| Compound | Symmetry | Case | Theory | Remark | Result |
|---|---|---|---|---|---|
| diamond cubic Si | Fd-3m | Au on Si's site next to Se on Si's site, net spin 1 μB at charge 0 and 0 μB at charge -1 | HISS | such values missed their lab check | E_em^vert (e⁻ capture, initial q = 0) 0.09 eV; vertical defect-to-conduction-band transition energy, initial charge -1 0.40 eV; vertical emission energy for radiative capture of a hole by the defect in charge state -1 1.02 eV; vertical photoionization energy for hole emission from charge state 0 1.33 eV |
| InGaZnO₄ (IGZO) | P2/m | nearest-neighbor W_In–V_Ga pair, cation-ordered model, 6-fold O-coordinated In site, mean neighbour distance 2.19 Å, spin moment 2 μB at charge +2 and 1 μB at charge +1 | DD-r2SCAN | such values missed their lab check | E_em^vert (e⁻ capture, initial q = +2) 1.38 eV; vertical defect-to-conduction-band transition energy, initial charge +1 3.78 eV; vertical emission energy for radiative capture of a hole by the defect in charge state +1 0.30 eV; vertical photoionization energy for hole emission from charge state +2 2.70 eV |
| MgO (magnesium oxide) | - | Os_Mg center, total spin moment of 3 μB in the +3 charge state and 2 μB in the +2 charge state | DD-r2SCAN | such values missed their lab check | E_em^vert (e⁻ capture, initial q = +3) 5.02 eV; vertical defect-to-conduction-band transition energy, initial charge +2 7.43 eV; vertical emission energy for radiative capture of a hole by the defect in charge state +2 1.19 eV; vertical photoionization energy for hole emission from charge state +3 3.60 eV |
| bixbyite In2O3 | Ia-3 | interstitial H next to interstitial O, net spin 1 μB at charge +2 and 0 μB at charge +1, in a metastable form at charge +2 | HISS | the pair isn't bound at some charges; such values missed their lab check | E_em^vert (e⁻ capture, initial q = +2) 1.13 eV |
| α-Al2O3 | R-3c | Zn on Al's site next to interstitial H, net spin 1 μB at charge +1 and 0 μB at charge 0 | DD-r2SCAN | such values missed their lab check | E_em^vert (e⁻ capture, initial q = +1) 6.86 eV; vertical defect-to-conduction-band transition energy, initial charge 0 9.91 eV; vertical emission energy for radiative capture of a hole by the defect in charge state 0 0.24 eV; vertical photoionization energy for hole emission from charge state +1 3.29 eV |
| AlN (aluminum nitride) | - | Al_N center, total spin moment of 1 μB in the -1 charge state and 0 μB in the -2 charge state | HISS | such values missed their lab check | E_em^vert (e⁻ capture, initial q = -1) 0.66 eV; vertical defect-to-conduction-band transition energy, initial charge -2 2.09 eV; vertical emission energy for radiative capture of a hole by the defect in charge state -2 4.53 eV; vertical photoionization energy for hole emission from charge state -1 5.95 eV |
| 4H-silicon carbide | - | nearest-neighbor S_C–V_Si pair, on a hexagonal Si lattice site and a quasi-cubic C lattice site, total spin moment 1 μB in the +1 charge state and 2 μB in the 0 charge state | r²SCAN | the spin is unsure; may be a broken-symmetry spin state; such energies were too low in their lab check | E_em^vert (e⁻ capture, initial q = +1) 1.42 eV; vertical defect-to-conduction-band transition energy, initial charge 0 1.96 eV; vertical emission energy for radiative capture of a hole by the defect in charge state 0 0.65 eV; vertical photoionization energy for hole emission from charge state +1 1.19 eV |
| cubic diamond (carbon) | - | nearest-neighbor V_C–Hᵢ pair, total spin moment of 0 μB in the +1 charge state and 1 μB in the 0 charge state | HISS | may be a broken-symmetry spin state; such values missed their lab check | E_em^vert (e⁻ capture, initial q = +1) 5.32 eV; vertical defect-to-conduction-band transition energy, initial charge 0 5.69 eV; vertical emission energy for radiative capture of a hole by the defect in charge state 0 0.33 eV; vertical photoionization energy for hole emission from charge state +1 0.70 eV |
| HfZrO4 | Pc | Fe on Hf's site, net spin 4 μB at charge +2 and 5 μB at charge +1, in a metastable form at charge +2 | HSE06 | the same atoms are lower as another defect; may be a broken-symmetry spin state; the spin is unsure; such energies were too low in their lab check | E_em^vert (e⁻ capture, initial q = +2) 4.01 eV |
| β-Si3N4 | P63/m | Al on Si's site next to a vacancy of N, on the N site with 3 Si neighbours at a mean 1.74 Å, net spin 1 μB at charge -1 and 0 μB at charge -2 | HISS | the pair isn't bound at some charges; such values missed their lab check | E_em^vert (e⁻ capture, initial q = -1) 1.14 eV; vertical defect-to-conduction-band transition energy, initial charge -2 3.08 eV; vertical emission energy for radiative capture of a hole by the defect in charge state -2 3.55 eV; vertical photoionization energy for hole emission from charge state -1 5.49 eV |
| zinc-blende SiGe | - | Au_Si center, alloy with ordered site occupancy, spin-only moment 0 μ_B at charge state -1, 1 μ_B at charge state -2 | HISS | the spin is unsure; the same atoms are lower as another defect; such values missed their lab check | E_em^vert (e⁻ capture, initial q = -1) 0.12 eV; vertical defect-to-conduction-band transition energy, initial charge -2 0.35 eV; vertical emission energy for radiative capture of a hole by the defect in charge state -2 1.00 eV; vertical photoionization energy for hole emission from charge state -1 1.23 eV |
| monoclinic zirconia | - | Ir_Zr center, total spin moment of 4 μB in the +3 charge state and 3 μB in the +2 charge state | r²SCAN | the spin is unsure; one charge would lose its carrier to a band; such energies were too low in their lab check | E_em^vert (e⁻ capture, initial q = +3) 3.52 eV |
| GaAs (gallium arsenide) | - | nearest-neighbor Si_As–V_Ga pair, total spin moment of 1 μB in the -1 charge state and 0 μB in the -2 charge state | HSE06 | one charge is never the lowest (negative U); such energies were too low in their lab check | E_em^vert (e⁻ capture, initial q = -1) 0.79 eV; vertical defect-to-conduction-band transition energy, initial charge -2 1.02 eV; vertical emission energy for radiative capture of a hole by the defect in charge state -2 0.33 eV; vertical photoionization energy for hole emission from charge state -1 0.56 eV |
| ZrSiO4 | I41/amd | vacancy of O, net spin 0 μB at charge +2 and 1 μB at charge +1 | r²SCAN | one charge is never the lowest (negative U); such energies were too low in their lab check | E_em^vert (e⁻ capture, initial q = +2) 0.81 eV; vertical defect-to-conduction-band transition energy, initial charge +1 5.00 eV; vertical emission energy for radiative capture of a hole by the defect in charge state +1 0.24 eV; vertical photoionization energy for hole emission from charge state +2 4.43 eV |
| GaP (gallium phosphide) | - | V_P center, total spin moment of 0 μB in the +3 charge state and 1 μB in the +2 charge state | DD-r2SCAN | one charge is never the lowest (negative U); such values missed their lab check | E_em^vert (e⁻ capture, initial q = +3) 1.76 eV; vertical photoionization energy for hole emission from charge state +3 0.60 eV |
| hexagonal lanthanum oxide | P-3m1 | Sb_La center, total spin moment of 1 μB in the +1 charge state and 0 μB in the 0 charge state | HISS | one charge is never the lowest (negative U); such values missed their lab check | E_em^vert (e⁻ capture, initial q = +1) 2.13 eV; vertical defect-to-conduction-band transition energy, initial charge 0 4.77 eV |
| GaN (gallium nitride) | - | nearest-neighbor Li_Ga–Mg_Ga pair, total spin moment of 2 μB in the -1 charge state and 1 μB in the -2 charge state | r²SCAN | the pair isn't bound at some charges; such energies were too low in their lab check | E_em^vert (e⁻ capture, initial q = -1) 1.54 eV; vertical defect-to-conduction-band transition energy, initial charge -2 1.99 eV; vertical emission energy for radiative capture of a hole by the defect in charge state -2 0.37 eV; vertical photoionization energy for hole emission from charge state -1 0.82 eV |
| β-Ga2O3 | C2/m | Ca on Ga's site next to a vacancy of Ga, on the Ga site with 4 O neighbours at a mean 1.84 Å and the Ga site with 6 O neighbours at a mean 2.00 Å, net spin 2 μB at charge 0 and 1 μB at charge -1 | HSE06 | the same atoms are lower as another defect; the host also self-traps holes; such energies were too low in their lab check | vertical emission energy for radiative capture of a hole by the defect in charge state -1 0.56 eV; vertical photoionization energy for hole emission from charge state 0 3.01 eV |
| hafnon (hafnium silicate) | - | Ni_Hf center, total spin moment of 3 μB in the -1 charge state and 2 μB in the -2 charge state | HISS | such values missed their lab check | E_em^vert (e⁻ capture, initial q = -1) 5.40 eV; vertical defect-to-conduction-band transition energy, initial charge -2 7.28 eV; vertical emission energy for radiative capture of a hole by the defect in charge state -2 0.93 eV; vertical photoionization energy for hole emission from charge state -1 2.81 eV |
| monoclinic hafnium oxide | P2₁/c | Feᵢ center, total spin moment of 3 μB in the +3 charge state and 4 μB in the +2 charge state | HISS | a lower electronic state was found; such values missed their lab check | E_em^vert (e⁻ capture, initial q = +3) 2.92 eV; vertical defect-to-conduction-band transition energy, initial charge +2 5.90 eV |
| C-type yttrium oxide | - | Cu_Y center, yttrium site having 6 oxygen neighbours, mean distance 2.28 Å, excess of spin-up over spin-down worth 2 μB at charge 0 and 1 μB at charge -1, charge 0 relaxed to a metastable form | r²SCAN | such energies were too low in their lab check | E_em^vert (e⁻ capture, initial q = 0) 2.36 eV; vertical defect-to-conduction-band transition energy, initial charge -1 4.54 eV |
| rhombohedral lanthanum aluminate | - | Mg_Al center, total spin moment of 2 μB in the +1 charge state and 1 μB in the 0 charge state | DD-r2SCAN | such values missed their lab check | E_em^vert (e⁻ capture, initial q = +1) 4.19 eV; vertical photoionization energy for hole emission from charge state +1 2.06 eV |